{"compound": "clean ruthenium (0001) surface", "system": "reaction Hf(NEtMe)4 → C12H31HfN4* + H* (by C-H scission; Hf(NEtMe)4 = tetrakis(ethylmethylamido)hafnium) at a full inhibitor layer of butylphosphonic acid (bound by BuPO3H2 → PC4H10O3* + ½ H2; 5.7 per nm²), surface cell area 1.57 nm², p = 10 Pa", "method": "transition-state theory on optB88-vdW//r²SCAN+rVV10", "remark": "not checked against measurements; a structure isn't fully relaxed; a surface atom is drawn up, over an unknown barrier; from a constrained structure, not a true saddle; its electronic state is in doubt; the final products' energy is unknown; the inhibitors move aside, over an unknown barrier; the reference layer relaxed to a lower form; with estimated vibrations", "log10 of the net rate per site in s⁻¹, ignoring competing reactions (150 °C)": -97.8, "log10 of the net rate per site in s⁻¹, ignoring competing reactions (250 °C)": -80.4, "log10 of the net rate per site in s⁻¹, ignoring competing reactions (350 °C)": -68.6}
{"compound": "clean molybdenum (110) surface", "system": "reaction Ta(NtBu)(NMe2)3 → Ta(NMe2)3* + NtBu* (Ta(NtBu)(NMe2)3 = (tert-butylimido)tris(dimethylamido)tantalum), surface cell area 1.12 nm², p = 10 Pa", "method": "transition-state theory on optB88-vdW//r²SCAN+rVV10", "remark": "r2SCAN+rVV10 missed its lab check on sticking probabilities; crowded by its periodic images; with estimated vibrations", "log10 of the net rate per site in s⁻¹, ignoring competing reactions (150 °C)": 3.8, "log10 of the net rate per site in s⁻¹, ignoring competing reactions (250 °C)": 4.1, "log10 of the net rate per site in s⁻¹, ignoring competing reactions (350 °C)": 4.0, "log10 of the net rate per site in s⁻¹, ignoring competing reactions (450 °C)": 4.0}
{"compound": "amorphous HfO₂ with 6.7 OH/nm²", "system": "reaction O-H* + Hf(NEtMe)4 → O-Hf(NEtMe)3* + HNEtMe (Hf(NEtMe)4 = tetrakis(ethylmethylamido)hafnium) at a full inhibitor layer of (dimethylamino)trimethylsilane (bound by SiMe3(NMe2) + H* → SiC3H9* + C2H7N; 2.5 per nm²), less one molecule per cell,, surface cell area 1.19 nm², p = 10 Pa", "method": "transition-state theory on HSE06-D3(BJ)//r²SCAN+rVV10", "remark": "not checked against measurements; crowded by its periodic images; one patch of a glass that a learned potential made; the top may be a constrained point on the way into the layer; with estimated vibrations", "log10 of the net rate per site in s⁻¹, ignoring competing reactions (150 °C)": -0.4, "log10 of the net rate per site in s⁻¹, ignoring competing reactions (250 °C)": -1.9, "log10 of the net rate per site in s⁻¹, ignoring competing reactions (350 °C)": -3.0}
{"compound": "amorphous Si₃N₄ surface with 4.3 NH₂ nm⁻² and 4.3 NH nm⁻²", "system": "reaction C2F3O2* + H* → CHF3 + CO2* at a full inhibitor layer of CF3COOH (bound by CF3COOH + NH2* → C2O2F3* + NH3; 3.4 per nm²), 1.16 nm² supercell", "method": "transition-state theory on rev-vdW-DF2//r²SCAN+rVV10", "remark": "r2SCAN+rVV10 missed its lab check on layers' densities and losses; its edge-sharing tetrahedra may be unusually reactive; one patch of a glass that a learned potential made; the loss may only thin the layer; the slab has a lower form", "log10 of the net rate per site in s⁻¹, ignoring competing reactions (150 °C)": -18.1, "log10 of the net rate per site in s⁻¹, ignoring competing reactions (250 °C)": -12.0, "log10 of the net rate per site in s⁻¹, ignoring competing reactions (350 °C)": -7.9, "log10 of the net rate per site in s⁻¹, ignoring competing reactions (450 °C)": -4.9}
{"compound": "amorphous SiO2 with 4.1 OH per nm²", "system": "reaction O-H* + HfCl4 → O-HfCl3* + HCl at a full inhibitor layer of butyl(dimethylamino)dimethylsilane (bound by SiMe2(nBu)(NMe2) + H* → SiC6H15* + C2H7N; 2.1 per nm²), less one molecule per cell,, 1.45 nm² cell, gas at 10 Pa", "method": "transition-state theory on optB88-vdW//r²SCAN+rVV10", "remark": "not checked against measurements; one patch of a glass that a learned potential made; the slab has a lower form; with estimated vibrations", "log10 of the net rate per site in s⁻¹, ignoring competing reactions (150 °C)": 4.1, "log10 of the net rate per site in s⁻¹, ignoring competing reactions (250 °C)": 3.9, "log10 of the net rate per site in s⁻¹, ignoring competing reactions (350 °C)": 3.4}
{"compound": "clean tungsten (110) surface", "system": "reaction MoCl5 → MoCl4* + Cl* at a full inhibitor layer of acetylacetone (enol) (bound by Hacac → C5H7O2* + ½ H2; 2.7 per nm²), surface cell area 1.48 nm², p = 10 Pa", "method": "transition-state theory on r²SCAN+rVV10", "remark": "not checked against measurements; an unconfirmed saddle; other bonds change too; the inhibitors move aside, over an unknown barrier; the product can fall back, so it assumes a further step that takes 1 s; with estimated vibrations", "log10 of the net rate per site in s⁻¹, ignoring competing reactions (250 °C)": 2.5, "log10 of the net rate per site in s⁻¹, ignoring competing reactions (400 °C)": -0.2, "log10 of the net rate per site in s⁻¹, ignoring competing reactions (550 °C)": -2.7}
{"compound": "OH-terminated a-WO₃ (4.1 OH/nm²) as a model for tungsten native oxide", "system": "reaction BuSH → SBu* + H* (by S-H scission; BuSH = butanethiol), surface cell area 1.46 nm², p = 10 Pa", "method": "transition-state theory on HSE06-D3(BJ)//r²SCAN+rVV10", "remark": "r2SCAN+rVV10 missed its lab check on sticking probabilities; one patch of a glass that a learned potential made; the product can fall back, so it assumes a further step that takes 1 s; with estimated vibrations", "log10 of the net rate per site in s⁻¹, ignoring competing reactions (150 °C)": -9.6, "log10 of the net rate per site in s⁻¹, ignoring competing reactions (250 °C)": -10.3, "log10 of the net rate per site in s⁻¹, ignoring competing reactions (350 °C)": -10.8, "log10 of the net rate per site in s⁻¹, ignoring competing reactions (450 °C)": -11.1}
{"compound": "bare (100) face of TiN", "system": "reaction Ru(tmm)(CO)3 → Ru(tmm)(CO)2* + CO* (Ru(tmm)(CO)3 = tricarbonyl(trimethylenemethane)ruthenium) at a full inhibitor layer of butanal (bound by butanal → C4H7O* + ½ H2; 5.6 per nm²), less one molecule per cell,, surface cell area 1.78 nm², p = 10 Pa", "method": "transition-state theory on r²SCAN+rVV10", "remark": "not checked against measurements; the product can fall back, so it assumes a further step that takes 1 s; with estimated vibrations", "log10 of the net rate per site in s⁻¹, ignoring competing reactions (150 °C)": -25.0, "log10 of the net rate per site in s⁻¹, ignoring competing reactions (250 °C)": -20.7, "log10 of the net rate per site in s⁻¹, ignoring competing reactions (350 °C)": -18.6}
{"compound": "amorphous Al₂O₃ with 7.2 OH/nm²", "system": "reaction [C2H5O]* + HfCl4 → Cl* + [C2H5O]HfCl3 at a full inhibitor layer of ethanol (bound by EtOH + OH* → C2H5O* + H2O; 5.4 per nm²), surface cell area 1.11 nm², p = 10 Pa", "method": "transition-state theory on ωB97M-V//r²SCAN+rVV10", "remark": "not checked against measurements; from a constrained structure, not a true saddle; one patch of a glass that a learned potential made; the slab has a lower form; with estimated vibrations", "log10 of the net rate per site in s⁻¹, ignoring competing reactions (150 °C)": 4.2, "log10 of the net rate per site in s⁻¹, ignoring competing reactions (250 °C)": 4.1, "log10 of the net rate per site in s⁻¹, ignoring competing reactions (350 °C)": 4.0}
{"compound": "bare Cu(111)", "system": "reaction [C4H9S]* + HfCp(NMe2)3 → NMe2* + [C4H9S]Hf(C5H5)(NMe2)2 (HfCp(NMe2)3 = (cyclopentadienyl)tris(dimethylamido)hafnium) at a full inhibitor layer of butanethiol (bound by BuSH → C4H9S* + ½ H2; 6.1 per nm²), less one molecule per cell,, 1.48 nm² cell, gas at 10 Pa", "method": "transition-state theory on r²SCAN+rVV10", "remark": "not checked against measurements; a surface atom is drawn up, over an unknown barrier; an inhibitor lifts off the surface, over an unknown barrier; from a constrained structure, not a true saddle; the final products' energy is unknown; with estimated vibrations", "log10 of the net rate per site in s⁻¹, ignoring competing reactions (150 °C)": -35.7, "log10 of the net rate per site in s⁻¹, ignoring competing reactions (250 °C)": -29.4, "log10 of the net rate per site in s⁻¹, ignoring competing reactions (350 °C)": -25.1}
{"compound": "H-passivated Si(100)-2×1 with each dimer atom bonded to one H", "system": "reaction Si2H6 → SiH2(SiH3)* + H* (opening one of the surface's Si-Si bonds), surface cell area 1.18 nm², p = 10 Pa", "method": "transition-state theory on HSE06-D3(BJ)//r²SCAN+rVV10", "remark": "r2SCAN+rVV10 missed its lab check on sticking probabilities; with estimated vibrations", "log10 of the net rate per site in s⁻¹, ignoring competing reactions (150 °C)": -19.7, "log10 of the net rate per site in s⁻¹, ignoring competing reactions (250 °C)": -15.6, "log10 of the net rate per site in s⁻¹, ignoring competing reactions (350 °C)": -12.9, "log10 of the net rate per site in s⁻¹, ignoring competing reactions (450 °C)": -10.8}
{"compound": "hydrogen-terminated 4H-SiC(0001) surface with one H bonded to each topmost Si", "system": "reaction Mo(CO)6 → Mo(CO)5* + CO, surface cell area 0.98 nm², p = 10 Pa", "method": "transition-state theory on optB88-vdW//r²SCAN+rVV10", "remark": "r2SCAN+rVV10 missed its lab check on sticking probabilities; on the hexagonally stacked one of this polytype's two terraces; the saddle may be that of another motion", "log10 of the net rate per site in s⁻¹, ignoring competing reactions (150 °C)": -12.5, "log10 of the net rate per site in s⁻¹, ignoring competing reactions (250 °C)": -9.9, "log10 of the net rate per site in s⁻¹, ignoring competing reactions (350 °C)": -8.0, "log10 of the net rate per site in s⁻¹, ignoring competing reactions (450 °C)": -6.7}
{"compound": "AlN(0001), with NH2 on three in four of the top Al atoms and NH3 on the rest", "system": "reaction N-H* + Hf(MeCp)2Me2 → N-Hf(MeCp)2Me* + CH4 (with that N pulled off the surface in the product's settled form, so that the unit has no bond to the surface; Hf(MeCp)2Me2 = dimethylbis(methylcyclopentadienyl)hafnium), 1.00 nm² cell, gas at 10 Pa", "method": "transition-state theory on r²SCAN+rVV10", "remark": "this method missed its lab check on sticking probabilities; a product has no bond to the surface, and might desorb; the polar slab has an unscreened field; the saddle covers only part of the step", "log10 of the net rate per site in s⁻¹, ignoring competing reactions (150 °C)": -19.0, "log10 of the net rate per site in s⁻¹, ignoring competing reactions (250 °C)": -15.8, "log10 of the net rate per site in s⁻¹, ignoring competing reactions (350 °C)": -13.6, "log10 of the net rate per site in s⁻¹, ignoring competing reactions (450 °C)": -12.0}
{"compound": "clean cobalt (0001) surface", "system": "reaction C6H6N* + H2O → aniline + OH* at a full inhibitor layer of aniline (bound by aniline → C6H6N* + ½ H2; 2.0 per nm²), surface cell area 1.47 nm², p = 10 Pa", "method": "transition-state theory on r²SCAN+rVV10", "remark": "this method missed its lab check on layers' densities and losses; an unconfirmed saddle; includes a rearrangement of the surface; the loss may only thin the layer; the reference surface isn't in its lowest form; the saddle covers only part of the step; the top comes before the co-reactant splits; with estimated vibrations", "log10 of the net rate per site in s⁻¹, ignoring competing reactions (150 °C)": 1.5, "log10 of the net rate per site in s⁻¹, ignoring competing reactions (250 °C)": 2.6, "log10 of the net rate per site in s⁻¹, ignoring competing reactions (350 °C)": 3.3, "log10 of the net rate per site in s⁻¹, ignoring competing reactions (450 °C)": 3.7}